Relaxed structures from a DFT study of N on P's site at the P core of the 30° Shockley partial in BP (F-43m)

They can include metastable forms and reference structures, such as a clean host or a free molecule. Learned potentials proposed many of the starting structures, and made any amorphous part.

The defect in the dipole's cell (B288NP287, charge -2), relaxed in r2SCAN:
576
Lattice="17.1489 -15.7539 0.7958 16.2748 15.7539 -0.6512 0 0 12.8304" pbc="T T T"
P 10.006 7.53 -0.247
B 11.876 8.184 -0.156
B 22.996 8.213 -0.197
P 13.759 4.897 -0.102
P 19.335 4.914 -0.084
B 15.616 5.556 -0.082
B 21.172 5.581 -0.126
P 15.606 7.522 -0.095
P 21.159 7.539 -0.136
B 17.462 8.179 -0.091
P 17.475 10.143 -0.071
P 11.895 10.161 -0.137
B 13.77 10.805 -0.078
B 19.327 10.801 -0.087
P 17.539 2.288 -0.015
B 13.795 2.931 -0.049
B 19.374 2.951 -0.04
P 13.819 12.773 -0.016
P 19.365 12.764 -0.035
B 15.694 13.429 0.007
P 10.182 -0.376 0.141
P 15.782 -0.333 0.083
B 12.029 0.3 0.078
B 17.614 0.323 0.064
B 21.468 -2.281 0.212
B 10.341 -2.325 0.256
P 23.42 -5.553 0.361
B 8.55 -4.926 0.374
B 25.29 -4.867 0.449
P 8.519 -2.962 0.373
P 25.294 -2.862 0.407
P 6.721 -5.596 0.469
B 4.933 -2.339 0.58
B 27.211 -2.254 0.728
P 5.114 -0.366 0.681
B 3.271 0.313 0.745
P 32.973 -0.337 0.918
P 3.393 2.289 0.944
B 31.156 0.334 0.965
B 5.294 2.907 1.014
P 27.368 -0.282 1.088
P 5.319 4.893 1.09
B 27.601 3.026 1.227
P 27.619 4.969 1.255
B 7.192 5.543 1.253
B 9.07 8.206 1.322
P 9.12 2.22 1.435
P 25.769 2.398 1.41
P 10.954 4.887 1.426
B 23.934 5.617 1.372
P 23.923 7.56 1.376
B 10.982 2.913 1.494
B 22.14 2.97 1.504
P 16.555 4.903 1.53
P 22.105 4.931 1.464
B 12.817 5.554 1.483
B 18.401 5.561 1.52
P 12.811 7.526 1.464
P 18.386 7.522 1.509
B 14.675 8.179 1.504
B 20.231 8.178 1.481
P 14.692 10.148 1.526
P 20.235 10.133 1.5
B 16.554 10.801 1.543
B 20.402 0.333 1.641
P 14.752 2.281 1.577
P 20.315 2.298 1.564
B 16.597 2.94 1.576
P 16.598 12.768 1.599
B 18.455 13.426 1.59
B 16.831 -12.775 1.742
P 13.002 -0.344 1.696
P 18.57 -0.33 1.671
P 24.075 -0.274 1.667
B 9.27 0.275 1.748
B 14.838 0.318 1.669
P 14.973 -13.435 1.75
P 16.872 -10.81 1.803
B 18.734 -10.16 1.82
P 18.748 -8.192 1.846
B 15.036 -7.53 1.841
P 15.018 -5.569 1.831
B 16.864 -4.915 1.821
P 11.276 -2.972 1.846
P 16.819 -2.951 1.774
B 13.102 -2.306 1.787
B 18.663 -2.295 1.772
B 13.187 -10.138 1.851
P 13.189 -8.183 1.869
B 20.611 -7.541 1.886
P 20.602 -5.568 1.87
B 11.316 -4.93 1.884
B 22.463 -4.903 1.929
P 22.43 -2.929 1.863
B 24.283 -2.233 1.921
P 24.354 -8.219 2.029
B 9.494 -7.543 1.955
P 9.48 -5.593 1.957
B 7.63 -2.403 2.045
B 25.763 0.537 1.985
P 26.233 -5.554 2.096
B 5.799 -4.972 2.104
P 5.811 -3.028 2.144
B 28.117 -4.924 2.251
P 28.156 -2.95 2.319
P 2.301 -0.342 2.347
B 5.944 0.298 2.345
B 30.058 -2.314 2.392
P 7.653 -0.524 2.441
B 0.471 0.327 2.399
P 30.247 -0.334 2.555
B 28.468 0.338 2.633
P 6.199 2.25 2.643
P 28.516 2.334 2.774
B 8.122 2.861 2.945
P 8.128 4.861 2.906
B 26.698 5.624 2.878
B 24.84 3.119 2.977
P 24.84 5.02 2.97
B 10.002 5.542 2.994
P 10.004 7.532 2.962
B 23.001 8.182 3.012
P 11.959 2.265 3.14
P 23.056 2.336 3.112
P 13.765 4.902 3.106
P 19.337 4.909 3.123
B 15.619 5.558 3.125
B 21.176 5.571 3.081
P 15.607 7.523 3.112
P 21.159 7.526 3.072
B 11.875 8.186 3.053
B 17.46 8.177 3.116
P 17.47 10.141 3.137
P 11.892 10.165 3.073
B 13.767 10.807 3.133
B 19.321 10.794 3.12
B 23.089 0.356 3.217
P 17.544 2.287 3.191
B 13.807 2.936 3.161
B 19.38 2.947 3.166
P 13.812 12.775 3.198
P 19.353 12.759 3.171
B 15.685 13.43 3.22
P 17.738 -13.443 3.33
P 15.797 -0.334 3.284
P 21.302 -0.316 3.281
B 12.091 0.302 3.302
B 17.631 0.323 3.266
B 14.077 -12.761 3.381
B 19.613 -12.787 3.352
P 14.104 -10.8 3.435
P 19.657 -10.821 3.422
B 15.954 -10.149 3.417
P 15.962 -8.186 3.441
B 17.816 -7.534 3.445
P 17.801 -5.57 3.434
B 14.088 -4.918 3.435
P 14.045 -2.957 3.391
P 19.611 -2.95 3.401
B 15.88 -2.298 3.367
B 21.457 -2.28 3.422
P 10.264 -0.358 3.366
B 21.533 -10.181 3.48
P 10.424 -8.189 3.541
P 21.549 -8.201 3.504
B 12.266 -7.533 3.485
P 12.249 -5.58 3.475
B 19.655 -4.916 3.454
B 10.347 -2.332 3.457
B 23.418 -7.542 3.598
P 23.421 -5.553 3.567
B 8.574 -4.995 3.602
P 8.548 -3.062 3.6
P 25.306 -2.874 3.608
P 6.724 -5.626 3.678
B 25.295 -4.872 3.653
B 4.92 -2.34 3.782
B 27.236 -2.265 3.917
P 4.99 -0.35 3.909
B 25.8 0.533 3.873
B 3.193 0.323 3.985
P 32.955 -0.337 4.146
P 27.479 -0.296 4.186
B 31.132 0.333 4.196
P 3.369 2.301 4.159
B 5.266 2.947 4.231
P 5.306 4.915 4.306
B 27.616 3.033 4.405
P 25.793 2.393 4.475
P 27.624 4.973 4.454
B 7.188 5.547 4.461
B 9.068 8.209 4.532
P 9.127 2.222 4.643
P 10.957 4.889 4.633
B 23.933 5.611 4.607
P 23.925 7.55 4.605
B 10.992 2.914 4.7
B 22.135 2.969 4.722
P 16.558 4.904 4.738
P 22.103 4.928 4.682
B 12.82 5.554 4.69
B 18.403 5.56 4.727
P 12.812 7.526 4.672
P 18.386 7.52 4.716
B 14.676 8.178 4.712
B 20.23 8.173 4.687
P 14.691 10.145 4.734
P 20.231 10.127 4.705
P 24.18 -0.268 4.763
P 14.763 2.283 4.786
P 20.31 2.297 4.781
B 16.604 2.941 4.784
B 16.552 10.798 4.751
P 16.593 12.764 4.807
B 18.446 13.423 4.798
P 13.048 -0.344 4.905
P 18.56 -0.331 4.896
B 14.868 0.319 4.879
B 20.385 0.332 4.872
P 14.966 -13.435 4.964
B 16.826 -12.775 4.954
P 16.869 -10.81 5.012
B 18.732 -10.158 5.028
B 15.037 -7.53 5.05
P 15.019 -5.57 5.04
B 16.864 -4.916 5.03
P 11.291 -2.98 5.045
P 16.819 -2.952 4.984
B 13.117 -2.309 4.991
B 18.661 -2.296 4.983
B 9.324 0.28 4.975
B 13.191 -10.137 5.056
P 13.192 -8.184 5.077
P 18.747 -8.19 5.053
B 20.611 -7.539 5.094
P 20.604 -5.565 5.077
B 11.324 -4.941 5.089
B 22.468 -4.898 5.135
P 22.44 -2.921 5.067
B 24.306 -2.225 5.112
P 24.353 -8.216 5.237
B 9.504 -7.572 5.171
P 9.5 -5.639 5.171
B 7.636 -2.454 5.239
P 26.23 -5.551 5.307
B 5.796 -4.983 5.305
P 5.801 -3.04 5.345
B 28.111 -4.918 5.464
P 28.146 -2.939 5.536
P 7.632 -0.545 5.484
B 5.915 0.307 5.522
B 30.042 -2.308 5.608
P 2.268 -0.343 5.569
B 0.462 0.329 5.615
P 30.165 -0.324 5.791
P 6.192 2.262 5.841
B 28.319 0.362 5.871
P 28.471 2.341 5.987
B 8.125 2.867 6.149
P 8.127 4.864 6.112
B 26.706 5.607 6.092
B 24.901 2.965 6.177
P 24.873 4.938 6.176
B 10.002 5.543 6.2
P 10.004 7.532 6.168
B 22.996 8.193 6.218
P 11.969 2.27 6.346
P 23.081 2.316 6.315
P 13.768 4.904 6.314
P 19.334 4.91 6.332
B 15.622 5.559 6.334
B 21.171 5.574 6.29
P 15.607 7.524 6.321
P 21.157 7.528 6.28
B 11.876 8.185 6.26
B 17.461 8.177 6.325
P 17.47 10.14 6.345
P 11.894 10.162 6.279
B 13.768 10.805 6.338
B 19.32 10.792 6.326
B 23.223 0.36 6.399
P 17.541 2.287 6.402
B 13.815 2.939 6.369
B 19.375 2.949 6.377
P 13.815 12.773 6.402
P 19.348 12.756 6.376
B 15.687 13.429 6.426
P 17.735 -13.44 6.542
P 15.79 -0.335 6.504
P 21.373 -0.318 6.469
B 12.131 0.308 6.495
B 17.619 0.322 6.483
B 14.056 -12.768 6.594
B 19.605 -12.779 6.567
P 14.096 -10.804 6.645
P 19.653 -10.814 6.633
B 15.95 -10.152 6.627
P 15.961 -8.188 6.65
P 17.802 -5.569 6.642
B 14.088 -4.92 6.645
P 14.045 -2.959 6.602
P 19.616 -2.947 6.608
B 15.879 -2.299 6.577
B 21.468 -2.281 6.628
P 10.335 -0.362 6.558
B 21.527 -10.17 6.695
P 21.546 -8.195 6.716
B 12.266 -7.538 6.695
B 17.816 -7.535 6.654
P 12.249 -5.583 6.687
B 19.658 -4.915 6.663
B 10.368 -2.341 6.652
P 10.424 -8.2 6.76
B 23.417 -7.541 6.807
P 23.419 -5.551 6.776
B 8.582 -5.021 6.792
P 8.576 -3.106 6.783
P 25.293 -2.861 6.822
P 6.723 -5.624 6.881
B 25.29 -4.866 6.864
B 4.913 -2.348 6.981
B 27.211 -2.253 7.144
P 4.977 -0.353 7.106
B 3.184 0.325 7.191
P 32.963 -0.337 7.346
B 31.15 0.334 7.389
P 3.368 2.303 7.367
B 5.267 2.941 7.441
P 27.369 -0.282 7.504
P 5.307 4.912 7.514
B 27.601 3.026 7.645
P 27.62 4.968 7.675
B 7.188 5.545 7.669
B 9.069 8.206 7.738
P 9.137 2.227 7.843
P 25.769 2.398 7.827
P 10.958 4.892 7.839
B 23.934 5.615 7.79
P 23.924 7.557 7.797
B 10.994 2.92 7.905
B 22.14 2.97 7.921
P 16.557 4.904 7.948
P 22.105 4.93 7.882
B 12.82 5.556 7.898
B 18.403 5.561 7.937
P 12.812 7.527 7.88
P 18.387 7.522 7.925
B 14.676 8.18 7.92
B 20.232 8.177 7.895
P 14.691 10.148 7.943
P 20.236 10.133 7.911
P 7.659 -0.545 7.972
P 14.757 2.282 7.999
P 20.315 2.298 7.981
B 16.601 2.941 7.995
B 16.553 10.801 7.96
P 16.596 12.768 8.016
B 18.452 13.425 8.007
P 13.018 -0.345 8.133
P 18.571 -0.33 8.091
P 24.075 -0.274 8.083
B 9.371 0.278 8.117
B 14.85 0.319 8.1
B 20.402 0.333 8.059
P 14.97 -13.434 8.17
B 16.828 -12.774 8.163
P 16.87 -10.81 8.222
B 18.732 -10.158 8.24
P 15.019 -5.57 8.249
B 16.865 -4.915 8.238
P 16.819 -2.952 8.193
B 13.112 -2.308 8.2
B 18.663 -2.295 8.189
B 13.188 -10.138 8.269
P 13.19 -8.183 8.288
P 18.747 -8.191 8.264
B 15.036 -7.53 8.259
B 20.61 -7.541 8.306
P 20.602 -5.568 8.288
B 11.321 -4.936 8.298
B 22.462 -4.903 8.346
P 11.289 -2.979 8.257
P 22.43 -2.929 8.279
B 24.283 -2.233 8.337
P 24.353 -8.217 8.444
B 9.498 -7.552 8.386
P 9.488 -5.607 8.395
B 7.653 -2.428 8.369
B 25.763 0.537 8.401
P 26.233 -5.554 8.512
B 5.803 -4.976 8.507
P 5.818 -3.034 8.536
B 28.116 -4.924 8.667
P 28.155 -2.95 8.735
B 6.034 0.28 8.679
B 30.057 -2.315 8.81
P 2.293 -0.343 8.791
B 0.466 0.327 8.834
P 30.245 -0.334 8.976
P 6.213 2.241 9.031
B 28.467 0.338 9.053
P 28.515 2.333 9.192
P 8.127 4.857 9.316
B 26.698 5.627 9.301
B 8.118 2.855 9.352
B 24.84 3.12 9.394
P 24.84 5.022 9.389
B 9.998 5.537 9.407
P 10.003 7.529 9.377
B 23.003 8.196 9.428
P 23.056 2.337 9.529
P 13.761 4.898 9.522
P 19.339 4.912 9.54
B 15.617 5.557 9.542
B 21.178 5.577 9.497
P 15.607 7.522 9.528
P 21.162 7.534 9.488
B 11.874 8.184 9.469
B 17.462 8.179 9.532
P 11.892 10.163 9.489
B 13.767 10.806 9.549
B 19.328 10.8 9.532
B 23.09 0.356 9.634
P 11.945 2.26 9.558
P 17.545 2.288 9.61
B 13.799 2.933 9.578
B 19.381 2.949 9.583
P 17.476 10.143 9.552
P 13.814 12.774 9.614
P 19.368 12.762 9.577
B 15.688 13.429 9.638
P 15.794 -0.333 9.711
P 21.303 -0.316 9.697
B 12.038 0.302 9.723
B 17.631 0.324 9.688
P 17.737 -13.442 9.754
B 14.076 -12.761 9.8
B 19.614 -12.786 9.781
P 19.657 -10.82 9.844
B 15.954 -10.149 9.836
P 14.04 -2.955 9.812
P 19.611 -2.95 9.818
B 10.35 -2.329 9.848
B 15.877 -2.297 9.786
B 21.457 -2.28 9.839
P 10.189 -0.376 9.787
P 14.104 -10.8 9.853
B 21.533 -10.183 9.909
P 15.962 -8.186 9.858
P 21.549 -8.202 9.927
B 12.264 -7.529 9.904
B 17.816 -7.534 9.863
P 12.246 -5.574 9.896
P 17.801 -5.569 9.851
B 14.086 -4.916 9.853
B 19.655 -4.916 9.872
P 10.422 -8.185 9.969
B 23.418 -7.543 10.015
P 23.421 -5.554 9.983
B 8.553 -4.93 10.013
P 8.53 -2.961 10.006
P 25.305 -2.875 10.024
P 6.725 -5.605 10.093
B 25.295 -4.873 10.069
B 4.941 -2.346 10.176
B 27.235 -2.266 10.334
P 5.133 -0.381 10.306
B 25.799 0.533 10.29
B 3.289 0.31 10.392
P 27.477 -0.297 10.603
P 32.956 -0.338 10.571
B 31.132 0.333 10.618
P 3.398 2.288 10.575
B 5.3 2.901 10.657
P 5.322 4.889 10.727
B 27.615 3.032 10.822
P 25.793 2.392 10.891
P 27.624 4.972 10.872
B 7.194 5.541 10.877
B 9.069 8.207 10.947
P 10.935 4.863 11.048
B 23.933 5.62 11.023
P 23.923 7.564 11.022
P 9.057 2.154 11.053
B 10.95 2.869 11.114
B 22.136 2.973 11.138
P 22.104 4.934 11.097
B 12.806 5.539 11.104
B 18.405 5.566 11.142
P 12.806 7.517 11.087
P 18.392 7.53 11.131
B 14.673 8.173 11.127
B 20.24 8.193 11.102
P 14.692 10.143 11.149
P 20.25 10.157 11.12
P 24.18 -0.268 11.179
P 14.753 2.283 11.203
P 20.312 2.299 11.196
B 16.599 2.942 11.2
P 16.558 4.906 11.153
B 16.556 10.799 11.165
P 16.606 12.765 11.22
B 18.468 13.423 11.21
P 12.999 -0.342 11.328
P 18.562 -0.33 11.313
B 14.838 0.319 11.297
B 20.386 0.333 11.288
P 14.968 -13.435 11.382
B 16.828 -12.775 11.374
P 16.87 -10.81 11.43
B 18.733 -10.159 11.448
B 16.863 -4.915 11.446
P 16.817 -2.951 11.401
B 13.097 -2.304 11.408
B 18.66 -2.295 11.399
B 9.004 0.127 11.389
B 13.19 -10.135 11.473
P 13.19 -8.18 11.494
P 18.748 -8.191 11.471
B 15.036 -7.528 11.466
B 20.612 -7.539 11.512
P 15.017 -5.568 11.457
P 20.605 -5.565 11.494
B 11.312 -4.923 11.505
P 11.267 -2.964 11.467
P 22.441 -2.921 11.483
B 24.306 -2.226 11.528
B 9.492 -7.537 11.588
P 9.476 -5.584 11.591
B 22.468 -4.899 11.551
B 7.633 -2.108 11.635
N 7.647 -0.558 11.625
P 24.354 -8.22 11.651
P 26.23 -5.552 11.722
B 5.825 -4.93 11.718
P 5.84 -2.963 11.757
B 28.111 -4.919 11.879
B 6.307 0.14 11.894
P 28.146 -2.941 11.951
B 30.043 -2.309 12.023
P 2.325 -0.345 11.973
B 0.498 0.326 12.023
P 30.162 -0.324 12.207
B 28.317 0.361 12.287
P 6.27 2.187 12.253
P 28.471 2.339 12.402
P 8.135 4.864 12.528
B 26.704 5.614 12.502
B 8.131 2.876 12.567
B 24.901 2.967 12.592
P 24.872 4.941 12.589
B 10.001 5.541 12.616
P 23.081 2.317 12.729
B 23.224 0.36 12.814
P 11.938 2.258 12.76
P 21.374 -0.318 12.884
P 17.748 -13.444 12.955
B 14.056 -12.768 13.009
B 19.622 -12.789 12.98
P 19.662 -10.822 13.047
B 15.95 -10.152 13.042
P 14.035 -2.955 13.016
P 19.616 -2.947 13.022
B 15.872 -2.298 12.991
P 14.096 -10.804 13.06
B 21.536 -10.183 13.108
P 15.961 -8.187 13.064
P 21.55 -8.202 13.13
B 12.262 -7.531 13.109
B 17.816 -7.534 13.069
P 12.242 -5.574 13.1
P 17.802 -5.569 13.057
B 14.083 -4.917 13.059
B 19.658 -4.914 13.077
P 10.419 -8.19 13.167
B 23.419 -7.544 13.222
